DFT results

- YBiF6 in #38: HSE06 calculated band gap 6.3 eV
- beta-BaCu2S2: r2SCAN energy of formation -1.1 eV/atom
- scheelite-type KTcO4: r2SCAN (remark: without LO-TO splitting) top optical phonon 950 cm-1
- UCo3B2 in #191: r2SCAN net moment 0.3 μB/atom
- ScTeCl in #63: r2SCAN+rVV10 volume 28 Å³/atom
- Li5Al3Si2As2 in #119: HSE06 energy of formation -0.5 eV/atom
- BaCd2In2 in #139: r2SCAN, from the optical spectrum plasma energy of the free electrons 5.48 eV
- CaPaP2 in #227: r2SCAN energy of formation -1.4 eV/atom
- ZrSiSe in #129: r2SCAN+rVV10 net moment 0.0 μB/atom
- Mn4Se3S in #221: r2SCAN+rVV10 volume 19 Å³/atom
- Li3SiO3F in #36: r2SCAN electronic permittivity by r2SCAN 2.37
- AgCrTiS4 in #10: r2SCAN+rVV10 calculated band gap 0.2 eV
- defect chalcopyrite HgIn2Te4: strained cells' levels (r2SCAN, without spin-orbit coupling) holes' deformation potential 2.6 eV
- LiCu in Pm-3m: r2SCAN density 4.72 g/cm³, cohesive energy 2.64 eV/atom, states at Fermi level 0.293 per eV per atom
- Li2NiCoO4 in #10: derived from r2SCAN+U and from harmonic phonons (PBEsol) harmonic heat capacity per volume at 298 K by PBEsol 3.82 MJ/(m³·K)
- CaTaN2 in Fd-3m: r2SCAN density 8.62 g/cm³, energy above competing phases 35 meV/atom, cohesive energy 6.32 eV/atom, states at Fermi level 0.22 per eV per atom
- MgBeC in P63/mmc: r2SCAN density 2.64 g/cm³, energy above competing phases 176 meV/atom, cohesive energy 4.34 eV/atom
- defect chalcopyrite HgGa2Te4 in I-4: r2SCAN with spin-orbit coupling split-off energy of the valence edge in r2SCAN 0.836 eV, spin splitting at the valence edge in r2SCAN 0.000 meV, Rashba coefficient of the valence edge in r2SCAN 0.04 eV Å, spin splitting at the conduction edge in r2SCAN 1 meV, Rashba coefficient of the conduction edge in r2SCAN 0.17 eV Å
- Ca2CdP2 in #36: r2SCAN shear modulus 34 GPa, Young's modulus 84 GPa
- KAg2P in #129: r2SCAN+rVV10 lowest optical vibration at Γ 42 cm⁻¹, highest vibration at Γ, with the longitudinal shift 313 cm⁻¹
- NaLi2VO4 in #31: HSE06 calculated least direct gap 5.80 eV
- WS2 in #166, gap: HSE06, wavelength: 589, thickness: 500: an independent-particle absorption spectrum (r2SCAN+D4, shifted to HSE06's gap) calculated height of the onset of absorption above the band gap 0.51 eV, spread of the onset of absorption between polarisations 0.79 eV
- Hf3Se2Br6 in P2/m: rev-vdW-DF2 energy of formation -1.3 eV/atom
- WO2(SO4) in #7: r2SCAN+D4 calculated least direct gap 2.47 eV
- NaNO in #2: r2SCAN volume 12 Å³/atom
- In2SeS in #51: r2SCAN+rVV10 hole mass in the heaviest direction 0.81 mₑ, holes' distance to the next band at their edge 0.27 eV, electrons' least distance to the next band, among the states near their edge 0.66 eV, holes' least distance to the next band, among the states near their edge 0.04 eV, mean mass of the heavier carrier 0.33 mₑ, contrast between the electrons' and the holes' directions 23.7
- Hg3HfCl6 in #148: HSE06+D3 calculated least direct gap 3.29 eV, density 5.92 g/cm³
- LiCa3F6 in #166: r2SCAN, from the optical spectrum plasma energy of the free electrons 1.87 eV
- SrCaHg6 in #187: r2SCAN energy of formation -0.4 eV/atom
- Li2BaPb in #216: r2SCAN energy of formation -0.4 eV/atom
- HgInCl4 in #2: r2SCAN+rVV10 net moment 0.0 μB/atom
- CdZnSi2As4 in #82: r2SCAN+rVV10 volume 22 Å³/atom